When Bi3SnRh4Sr2 in P-4m2 is calculated with DFT (r2SCAN), the plasma energy is 3.91 eV, the RMS Fermi velocity is 5.07 ×10⁵ m/s, the product of electrical resistivity ρ and carrier mean free path λ is 16.9 ×10⁻¹⁶ Ω m², the min. plasma freq. is 2.84 eV, the largest intraband plasma frequency is 4.35 eV and the ρλ along the most favorable axis is 13.2 ×10⁻¹⁶ Ω m².
When Al6Ru5Ni in Immm is calculated with DFT (r2SCAN), the plasma energy is 4.91 eV, the RMS Fermi velocity is 4.13 ×10⁵ m/s, the product of electrical resistivity ρ and carrier mean free path λ is 10.1 ×10⁻¹⁶ Ω m², the min. plasma freq. is 4.32 eV, the largest intraband plasma frequency is 5.31 eV and the ρλ along the most favorable axis is 9.32 ×10⁻¹⁶ Ω m².
When Ag4SF4 in C2/m is calculated with DFT (r2SCAN), the plasma energy is 2.33 eV, the RMS Fermi velocity is 2.76 ×10⁵ m/s, the product of electrical resistivity ρ and carrier mean free path λ is 27.6 ×10⁻¹⁶ Ω m², the min. plasma freq. is 1.21 eV, the largest intraband plasma frequency is 3.48 eV and the ρλ along the most favorable axis is 13.8 ×10⁻¹⁶ Ω m².
When Zn2YbLa in Fm-3m is calculated with DFT (r2SCAN), the plasma energy is 4.01 eV, the RMS Fermi velocity is 4.31 ×10⁵ m/s and the product of electrical resistivity ρ and carrier mean free path λ is 14.1 ×10⁻¹⁶ Ω m².
When Ba2Ag2Au4Al in I4/mmm is calculated with DFT (r2SCAN), the plasma energy is 4.80 eV, the RMS Fermi velocity is 8.29 ×10⁵ m/s, the product of electrical resistivity ρ and carrier mean free path λ is 18.6 ×10⁻¹⁶ Ω m², the min. plasma freq. is 3.92 eV, the largest intraband plasma frequency is 5.18 eV and the ρλ along the most favorable axis is 16.3 ×10⁻¹⁶ Ω m².
When Zr3P in P42/n is calculated with DFT (r2SCAN), the plasma energy is 1.54 eV, the RMS Fermi velocity is 1.56 ×10⁵ m/s, the product of electrical resistivity ρ and carrier mean free path λ is 35.2 ×10⁻¹⁶ Ω m², the min. plasma freq. is 1.45 eV, the largest intraband plasma frequency is 1.70 eV and the ρλ along the most favorable axis is 30.8 ×10⁻¹⁶ Ω m².
We ran DFT (r2SCAN) on WTi in P21/m and found that its plasma energy is 3.64 eV, its RMS Fermi velocity is 2.79 ×10⁵ m/s, its product of electrical resistivity ρ and carrier mean free path λ is 11.5 ×10⁻¹⁶ Ω m², its min. plasma freq. is 2.78 eV, its largest intraband plasma frequency is 4.55 eV and its ρλ along the most favorable axis is 7.50 ×10⁻¹⁶ Ω m².
We ran DFT (r2SCAN) on AuMn7N2 in P4/mmm and found that its plasma energy is 3.03 eV, its RMS Fermi velocity is 3.98 ×10⁵ m/s, its product of electrical resistivity ρ and carrier mean free path λ is 22.8 ×10⁻¹⁶ Ω m², its min. plasma freq. is 3.02 eV, its largest intraband plasma frequency is 3.05 eV and its ρλ along the most favorable axis is 22.6 ×10⁻¹⁶ Ω m².
When ZnCuFe in I4mm is calculated with DFT (r2SCAN), the plasma energy is 7.00 eV, the RMS Fermi velocity is 7.23 ×10⁵ m/s, the product of electrical resistivity ρ and carrier mean free path λ is 8.65 ×10⁻¹⁶ Ω m², the min. plasma freq. is 6.92 eV, the largest intraband plasma frequency is 7.14 eV and the ρλ along the most favorable axis is 8.22 ×10⁻¹⁶ Ω m².
We ran DFT (r2SCAN) on Ir3Co7 in C2/m and found that its plasma energy is 5.29 eV, its RMS Fermi velocity is 4.01 ×10⁵ m/s, its product of electrical resistivity ρ and carrier mean free path λ is 8.20 ×10⁻¹⁶ Ω m², its min. plasma freq. is 4.84 eV, its largest intraband plasma frequency is 5.71 eV and its ρλ along the most favorable axis is 6.94 ×10⁻¹⁶ Ω m².
When NiTi6Te2 in P-62m is calculated with DFT (r2SCAN), the plasma energy is 2.47 eV, the RMS Fermi velocity is 2.37 ×10⁵ m/s, the product of electrical resistivity ρ and carrier mean free path λ is 20.4 ×10⁻¹⁶ Ω m², the min. plasma freq. is 0.92 eV, the largest intraband plasma frequency is 4.07 eV and the ρλ along the most favorable axis is 7.56 ×10⁻¹⁶ Ω m².
We ran DFT (r2SCAN) on Al8Mg3Ca in P3m1 and found that its plasma energy is 5.33 eV, its RMS Fermi velocity is 7.62 ×10⁵ m/s, its product of electrical resistivity ρ and carrier mean free path λ is 14.0 ×10⁻¹⁶ Ω m², its min. plasma freq. is 4.62 eV, its largest intraband plasma frequency is 5.65 eV and its ρλ along the most favorable axis is 12.6 ×10⁻¹⁶ Ω m².